Calculated properties

| crystal | symmetry | functional | result |
|---|---|---|---|
| Ba2SbO4 | I4/mmm | DFT-r2SCAN | unscreened plasma energy of the conduction electrons 2.99 eV; lowest principal unscreened plasma frequency 0.20 eV; first (lowest) plasmon energy 1.79 eV; interband absorption edge 4.32 eV; optical transparency window width ΔE above the plasmon 2.53 eV; opaque-surface solar absorptance α_sol 64 % |
| Sr4CuTi3O12 | Im-3m | DFT-r2SCAN | density of states at the Fermi level 0.29 per eV per atom |